- OH-functionalized Si(100)-(2×1) with one OH/H pair on each dimer, identically oriented throughout the row, reaction O-H* + AlMe3 → O-AlMe2* + CH4 (first ligand exchange), 1.18 nm² supercell: HSE06-D3(BJ)//r2SCAN+rVV10 with a ωB97M-V cluster correction (remark: not checked against measurements) initial-state adsorption energy ΔE_ads (negative if energetically favourable) -1.33 eV, reaction energy from separated reactants to separated products -2.44 eV, energy change on going from infinitely separated reactants to surface-bound products, before any desorb -2.61 eV, desorption energy of the gas-phase product 0.17 eV